CuIrBa2 in R3m, rhombohedral, at 2 gigapascals / DFT-r2SCAN (remark: doubtful) / Fermi velocity averaged over the Fermi surface: 2.947 10⁵ m/s
Mg2Zn3O5 in I-4m2, -1% biaxial strain in the (001) plane / OFR2 / calculated E_gap: 1.37 eV [expt.: Zn0.6Mg0.4O (alloy, wurtzite, P63mc): optical gap = 4.35 eV (film, 298 K, approximate, excitonic absorption edge, barrier layers, optical transmittance)]
Sn2CuBeAs4 in I-42m, tetragonal / DFT-PBEsol / lowest optical-branch frequency at the BZ center (negative for an imaginary mode): 67.32 cm-1
Sn5Si7 in P3m1, trigonal / DFT-r2SCAN / ΔH_f: 0.19 eV atom⁻¹
Cu2GeSTeSe in P21, monoclinic / DFT-r2SCAN / calculated E_gap: 0.27 eV
Cs2SeSO5 in P1, triclinic / DFT (LDA) (remark: doubtful) / effective mass of electrons: 3.56 m₀
VF2Cl2 in P2/c, monoclinic, at 3 gigapascals / rVV10 (remark: without LO-TO splitting) / highest optical phonon frequency at Γ: 591 cm-1
GaScO3 in R-3c, rhombohedral / DFT-HSE06 / ΔH_f: -2.66 eV atom⁻¹
CuPt2Mg3 in P4/mmm, tetragonal / DFT-PBEsol (remark: without LO-TO splitting) / highest optical phonon frequency at Γ: 318 cm-1
AlInPSb in R3m, rhombohedral, with the lattice vectors of InGaPSb / DFT-r2SCAN / lowest optical-branch frequency at the BZ center (negative for an imaginary mode): 32.94 cm-1
Pb2GeSn in R-3m / HISS / calculated E_gap: 0.00 eV
Zn2NaKP2 in P4mm, tetragonal / DFT-r2SCAN / ΔH_f: -0.52 eV atom⁻¹
MgTaNi2 in P4/mmm / SevenNet-l3i5 (machine-learned potential) / bulk modulus B_0: 102 GPa
Pt3Ir6ZrHf2 in C2/m, monoclinic, (001)-plane biaxial strain: -0.75% / DFT-HSE06 / atomic volume: 15.2 A^3/atom
MgSiPSb in Cc, monoclinic / MACE-MPA-0+D3(BJ) (machine-learned potential) / θ_D from elastic constants: 281.3 K
Au2Ag2In in C2/m / DFT-r2SCAN / ΔH_f: -0.13 eV atom⁻¹
Ba2LiO2Br in R-3m / DFT-PBEsol / lowest optical-branch frequency at the BZ center (negative for an imaginary mode): 40.69 cm-1 / average electronic part of the relative permittivity: 3.482 / zero-frequency electronic refractive index (directional average): 1.866 / Δn (n_e − n_o): -0.145
RuIr2Si2 in P-3m1 / OFR2 / density of electronic states g(E) within roughly 0.2 eV on either side of the Fermi level: 0.542 states/eV per atom
Ag2Hg2P2Se7S in P1 / DFT-r2SCAN / total (electronic + ionic) dielectric constant: 14.1
MoNb4Hf in Amm2, orthorhombic / r²SCAN+D3(BJ)-ATM / atomic volume: 18.0 A^3/atom
WGe2 in I4/mmm / PET-OMAD-S (machine-learned potential) / atomic volume: 14.9 A^3/atom
ZnAu2Ag3 in P4/mmm, tetragonal / PET-OMAD-S (machine-learned potential) / atomic volume: 16.4 A^3/atom
Pb4CGe3 in P-4m2, tetragonal, (001)-plane biaxial strain: -1.5% / HSEsol / density of electronic states g(E) within roughly 0.2 eV on either side of the Fermi level: 0.188 states/eV per atom / energy relative to the unstrained structure: 3.233 meV per atom / avg. in-plane stress (+ = tension): -1.302 GPa
NaHS in R3m, rhombohedral / DFT-HSE06 / calculated density: 1.792 g/cm3 / average nearest-neighbor distance ⟨d_NN⟩: 1.758 Å / lattice parameter a: 4.466 Å / unit-cell parameter c: 9.023 Å / mean distance between the sodium site and the 3 closest atoms: 2.593 Å [expt.: NaHS (R-3m): density = 1.79 g/cm³ (298 K)]
Zr3Sc3Ru2Rh4 in I4/mmm / DFT-HSE06 / calculated E_gap: 0.00 eV
Ta4Hf4Se3S in I4mm, tetragonal / rVV10 / calculated E_gap: 0.00 eV
Al8P5Sb3 in Pm, monoclinic, (010)-plane biaxial strain: +1.5% / MACE-MPA-0+D3(BJ) (machine-learned potential) / lowest optical-branch frequency at the BZ center (negative for an imaginary mode): 48.38 cm-1
GaRh2Ta in P4/mmm, tetragonal / DFT-PBEsol / θ_D from elastic constants: 391.0 K
Pt3Hf2Sc in P4/mmm, tetragonal / DFT (LDA) / calculated E_gap: 0.00 eV
PdAgMn4Nb6 in I4/mmm, tetragonal / BLYP (remark: doubtful: it includes the strain energy of another functional's geometry) / ΔH_f: -0.01 eV atom⁻¹
AlGa3N4 in P3m1, trigonal, (0001)-plane biaxial strain: +2.4% / DFT-r2SCAN / lattice parameter a: 3.243 Å / unit-cell parameter c: 10.17 Å / calculated density: 5.236 g/cm3 / average nearest-neighbor distance ⟨d_NN⟩: 1.946 Å / shortest bond length from Al to its first coordination sphere: 1.895 Å / longest Al–X distance (X = first-shell neighbor): 1.948 Å
Zn2MgLa in Amm2, orthorhombic / DFT-PBEsol / ν (Hill average): 0.345 / isotropic aggregate V_P: 3.428 km/s / transverse wave speed c_T in a polycrystalline solid: 1.668 km/s / θ_D from elastic constants: 197.5 K